Calculated properties

## Si0.5Ge0.5(100)-(2×1) surface with one Cl per dimer atom versus an amorphous SiO2 surface with 4.1 OH per nm², initial uptake of Si3H8 with no inhibitor, at 10 Pa precursor
transition-state theory on rev-vdW-DF2//r2SCAN+rVV10 (no better than guessing on published processes) results
remark: this method missed its lab check on sticking probabilities; first steps on ideal surfaces, not a film's selectivity; one patch of a glass that a learned potential made; the limits are for a further step that takes 1 s or no time; the slab has a lower form; this approach missed its lab check on selectivity; uptake on Cl-terminated SiGe may be too low
lower limit of the log10 uptake rate ratio (Cl-terminated SiGe to SiO2) at 400 °C: -4.5
lower limit of the log10 uptake rate ratio (Cl-terminated SiGe to SiO2) at 500 °C: -3.9
lower limit of the log10 uptake rate ratio (Cl-terminated SiGe to SiO2) at 600 °C: -3.5
upper limit of log10 uptake-rate selectivity for Cl-terminated SiGe over SiO2 at 400 °C: -1.7
upper limit of log10 uptake-rate selectivity for Cl-terminated SiGe over SiO2 at 500 °C: -1.5
upper limit of log10 uptake-rate selectivity for Cl-terminated SiGe over SiO2 at 600 °C: -1.3